Calculated properties

crystal, space group, case, functional, calculated lowest direct bandgap [eV]
ScZnInO4, R3m, +2% biaxial strain in the (0001) plane, r2SCANh, 3.112